Calculated properties

## CoAl₂Si₂ (0 1 0) surface (No. 12), 5.5 Å thin film
PBEsol results
work function: 4.79 eV

## NbCu₂ (112̄0) surface (No. 191), 4.2 Å thin film
r²SCAN+SOC results
work function: 4.62 eV